SnHf2O6 (No. 136); DFT-r2SCAN; shear modulus 104 GPa; Young's modulus 270 GPa
Ta3C2 (No. 166); DFT-r2SCAN; shear modulus 169 GPa; Young's modulus 425 GPa
TeO3 (R-3c); r2SCAN+rVV10; shear modulus 117 GPa; Young's modulus 265 GPa
AlGa7Sb8 (No. 216); r2SCAN+rVV10; shear modulus 34 GPa; Young's modulus 86 GPa
NiCo (No. 57); DFT-r2SCAN; shear modulus 97 GPa; Young's modulus 254 GPa [lab value: NiCo (fcc, Fm-3m): shear modulus 69.6 GPa, Young's modulus 183.4 GPa (tensile test)]
Al6Zn3Ni4Si (No. 194); DFT-r2SCAN; shear modulus 54 GPa; Young's modulus 143 GPa
Al2Hg5Te8 (No. 119); r2SCAN+rVV10; shear modulus 15 GPa; Young's modulus 38 GPa
SnBa11O12 (No. 8); DFT-PBEsol; shear modulus 30 GPa; Young's modulus 79 GPa
WTe3O12 (No. 148); r2SCAN+rVV10; shear modulus 116 GPa; Young's modulus 254 GPa
Ga6Ir7Er4 (No. 229); DFT-r2SCAN; shear modulus 79 GPa; Young's modulus 205 GPa
α-silicon nitride; DFT-r2SCAN; shear modulus 145 GPa; Young's modulus 362 GPa [lab value: Young's modulus 310 GPa (α, ceramic); Si3N4 (β, P63/m): shear modulus 126 GPa (ceramic, isotropic polycrystal)]
double perovskite MgCa2TeO6; DFT-PBEsol; shear modulus 77 GPa; Young's modulus 193 GPa